Simulation summary

Q: What does PBE give for SnGeO4 (space group Pmn21) ((010) in-plane biaxial strain of -1%)?
A: The electron band mass is 0.19 m0.

Q: What does PET-OMAD-S (machine-learned potential) give for PbZr3O4F6 (space group Fm-3m) (remark: without LO-TO splitting)?
A: The maximum zone-center phonon frequency (no LO-TO splitting) is 642 cm^-1.